| formula | space group | system | theory | remark | result |
|---|---|---|---|---|---|
| ordered In0.125Al0.875N | #8 | W(i), alloy with an ordered atomic arrangement | DD-RSH-CAM | a lower state may be missing; spin-orbit coupling matters here, and is left out; less sure for a partly filled d or f shell; an unsure finite-size correction; this method missed its lab check | charge-state transition level (4+/6+) referenced to the VBM 0.68 eV; charge-state transition level (4+/6+) under the CBM 4.54 eV |
| the gas-phase reaction Al(MeCp)3 → Al(MeCp)2 + MeCp | - | - | a collision-limit estimate on ωB97M-V//PBE0-D3(BJ) | not checked against measurements | log10 of an upper bound on the high-pressure rate constant in s⁻¹ at 200 °C -8.7; log10 of an upper bound on the high-pressure rate constant in s⁻¹ at 300 °C -3.5; log10 of an upper bound on the high-pressure rate constant in s⁻¹ at 400 °C 0.1 |
| gaseous TaEtCl2 | - | name: dichloro(ethyl)tantalum | ωB97M-V//ωB97X-D3(BJ) | a ground state's spin is unsure | energy change of the cation on relaxation from the neutral geometry (with rearrangement) -0.74 eV; ΔE_relax (anion, neutral geometry → anion geometry) -0.10 eV |
| fluorinated (110) face of rutile-phase SnO2 carrying 9.3 fluorine atoms per square nanometer | - | ligand transfer F* + BCl3 → Cl* + BFCl2, which hands Cl to a top Sn atom (originally bonded to 5 O and 1 F), 1.29 nm² slab cell | rev-vdW-DF2//r²SCAN+rVV10 | not checked against measurements; sensitive to the slab's thickness | ΔE_ads before reaction (negative if bound) -0.32 eV; reaction energy from the separated reactants to the separated products -0.81 eV; reaction energy from the separated reactants to the adsorbed products, before desorption -1.04 eV; energy of the desorbed gaseous product relative to its adsorbed state 0.24 eV |
| the reaction SiH3CH2CHCH2* → SiH2CH2CHCH2* + H* on Si-terminated IrSi(011) (axes b < a < c) | - | - | optB88-vdW//rev-vdW-DF2 | the same calculation in rev-vdW-DF2 missed its lab check; it probably has a faster way to split | saddle-point energy with respect to the gaseous reactant -0.79 eV |
| polar orthorhombic Hf0.5Zr0.5O2 (space group 29) with a cation-site Ti fraction of 6.25% | - | biaxially strained (+3%) (001) film, single Hf15Zr15Ti2O64 SQS, coherent polarization reversal through the tetragonal structure | DFT-LDA | not checked against measurements; the tetragonal structure is no minimum here, so the path may pass by others | relative energy of the reversed state (initial state = 0, dopants not redistributed) 2.8 meV per formula unit; c-axis spontaneous polarization, half the polarization change on switching 43.7 μC/cm² |
| amorphous InGaZnO4 of low density (5.53 g/cm³) | - | Zn atom (bonded to 4 O; 3.47 Å from the defect) at an O vacancy holding two H (charge 0; as two H on metals; the missing O was bonded to 1 In and 2 Ga; nearest metals Ga at 1.6 Å, In at 2.2 Å, Ga at 2.5 Å, Zn at 2.9 Å and Ga at 3.6 Å) | LAK on r²SCAN geometries | such values missed their lab check; a learned potential made the glass | ⁶⁷Zn NQCC (C_Q) -13.7 MHz |
| hydroxylated (-111) surface of monoclinic HfO2 with 2.3 terminal and 2.3 bridging OH groups per nm² | - | Cl atom (bonded to Si; accepting an H bond from O) of intact adsorbed SiCl4, surface coverage 0.76 nm⁻² | r²SCAN+rVV10 | at best metastable, as a reacted form is lower | r(Cl-Si) 2.20 Å; accepted H-bond length (H···acceptor, O donor) 2.22 Å; height above the topmost non-hydrogen atom of the adsorbate-free surface 2.0 Å |
| polar orthorhombic (Pca21) ZrO2 with uncompensated vacancies on 6.25% of the O sites | - | stress-free, Zr32O60 cell, uniform polarization reversal through the tetragonal structure | DFT-LDA | not checked against measurements; probably an upper bound | energy barrier to polarisation reversal, ΔEb 43.7 meV per formula unit |
| TaN | #187 | freestanding 0.57-nm-diameter nanowire oriented along the [10-10] direction, 12 atoms per unit cell, composition Ta6N6 | RPBE on rescaled r²SCAN geometries | not checked against measurements; run without spin, though it may be magnetic | per-atom excess energy E_exc vs. bulk (0 K) 1.364 eV atom⁻¹; excess energy per unit nominal surface area at 0 K 2.83 J/m^2 |
| Al(CH2CHCH2)Cl(a) → Al(CH2CHCH2)(a) + Cl(a) on NiAl(110)-Al/Ni | - | - | r²SCAN+rVV10//rev-vdW-DF2 | this method puts whole depositions too far uphill | reaction energy E_rxn, non-interacting separate adsorbates 0.47 eV |
| Hf-substituted wurtzite ZnO (cation-site fraction 4.17%) with compensating cation vacancies (cation-site fraction 4.17%) | - | zero stress, one Zn44Hf2O48 special quasirandom structure (SQS) | HSE | not checked against measurements | c-axis longitudinal acoustic velocity with piezoelectric stiffening 5.13 km/s |